tetragonal CO$_{2}$ [P4$_{2}$/mnm]
functional: RPA@r2SCAN
energy of formation: -1.38 eV/atom

Sn3WSe8 [R-3m]
functional: rev-vdW-DF2
energy of formation: -0.29 eV/atom

orthorhombic In$_{3}$P$_{2}$As [Immm]
functional: PBEsol
energy of formation: -0.03 eV/atom

PuOI [P4/nmm]
functional: rVV10
energy of formation: -2.69 eV/atom

tetragonal Ca$_{2}$ZrO$_{4}$ [I4/mmm]
functional: SevenNet-l3i5 (machine-learned potential)
energy of formation: -3.02 eV/atom

orthorhombic Sn$_{3}$Pb$_{3}$C$_{4}$Ge$_{2}$ [Pmm2]
functional: r²SCAN
remark: doubtful: it includes the strain energy of another functional's geometry
energy of formation: 0.90 eV/atom

tetragonal YCrRh$_{6}$ [P4/mmm]
functional: MACE-MPA-0 (machine-learned potential)
energy of formation: -0.27 eV/atom

rhombohedral Ca$_{3}$Sn$_{2}$GeF$_{18}$ [R32]
functional: r2SCAN+rVV10
remark: doubtful: it includes the strain energy of another functional's geometry
energy of formation: -3.35 eV/atom

monoclinic LuGa$_{3}$C$_{3}$ [Cc]
functional: r2SCAN+SOC
remark: doubtful: it includes the strain energy of another functional's geometry
energy of formation: 0.19 eV/atom

Pt5Au [Cmmm]
functional: r²SCAN
energy of formation: 0.04 eV/atom

orthorhombic Mo$_{3}$PtB$_{4}$ [Pmmm]
functional: r²SCAN
energy of formation: -0.36 eV/atom

Nb3Cr2 [I4/mmm]
functional: r2SCAN+rVV10
remark: doubtful: it includes the strain energy of another functional's geometry
energy of formation: 0.17 eV/atom

tetragonal CrCu$_{5}$As [P4/mmm]
functional: r²SCAN
remark: not the ground state; doubtful: it includes the strain energy of another functional's geometry
energy of formation: 0.18 eV/atom

cubic Cs$_{2}$LiLaI$_{6}$ [Fm-3m]
functional: HSE06
energy of formation: -1.73 eV/atom

tetragonal Mo$_{2}$WGe$_{2}$ [P4/mbm]
functional: r²SCAN
energy of formation: 0.20 eV/atom

hexagonal Co$_{2}$Si [P6$_{3}$/mmc]
functional: SCAN
remark: doubtful: it includes the strain energy of another functional's geometry
energy of formation: -0.29 eV/atom
observed: Co2Si (Pnma): formation enthalpy = -0.399 eV/atom (298 K)

trigonal Ag$_{2}$AuSn [P3m1]
functional: PBEsol
energy of formation: 0.06 eV/atom

hexagonal ScAuNiGa [P6$_{3}$mc]
functional: WC
remark: doubtful: it includes the strain energy of another functional's geometry
energy of formation: -0.64 eV/atom

rhombohedral CoAg$_{2}$Al$_{2}$ [R3m], ferromagnetic configuration
functional: r²SCAN
remark: doubtful: it includes the strain energy of another functional's geometry
energy of formation: 0.05 eV/atom

rhombohedral Al$_{6}$O [R-3m]
functional: LDA
remark: doubtful: it includes the strain energy of another functional's geometry
energy of formation: -0.48 eV/atom

tetragonal Yb$_{4}$Sb$_{2}$O [I4/mmm]
functional: r2SCAN+D4
remark: doubtful: it includes the strain energy of another functional's geometry
energy of formation: -2.09 eV/atom

rhombohedral HgInPSe [R3m]
functional: PBEsol
energy of formation: -0.22 eV/atom

tetragonal Ba$_{2}$AgAu$_{4}$Sb$_{3}$ [P-4m2]
functional: optB88-vdW
remark: doubtful: it includes the strain energy of another functional's geometry
energy of formation: -0.57 eV/atom

tetragonal MgBi$_{2}$O$_{6}$ [P-42$_{1}$m]
functional: PBEsol
energy of formation: -1.25 eV/atom

MnAuPd [I4mm]
functional: LDA
remark: not the ground state; doubtful: it includes the strain energy of another functional's geometry
energy of formation: -0.01 eV/atom

tetragonal In$_{2}$AlTe$_{4}$ [I-4]
functional: PET-MAD-S 1.6 (machine-learned potential)
remark: doubtful: it relaxed to a cell whose proportions differ from the given one's by over 8%
energy of formation: -0.44 eV/atom

Pb2TiTaO6 [P4/mmm]
functional: r²SCAN
energy of formation: -2.46 eV/atom

rhombohedral ScTi$_{2}$NiO$_{6}$ [R3]
functional: r²SCAN
energy of formation: -3.00 eV/atom

tetragonal TiMo$_{5}$Al$_{2}$ [P-4m2]
functional: AM05
energy of formation: -0.27 eV/atom

triclinic CsB$_{3}$S$_{5}$ [P1]
functional: LDA
remark: doubtful: it includes the strain energy of another functional's geometry
energy of formation: -0.72 eV/atom

monoclinic YSc$_{2}$InN$_{4}$ [Cm]
functional: optB88-vdW
remark: doubtful: it includes the strain energy of another functional's geometry
energy of formation: -1.72 eV/atom

La2PdZnSb2O2 [P-4m2]
functional: HSE06
remark: doubtful: it includes the strain energy of another functional's geometry
energy of formation: -1.96 eV/atom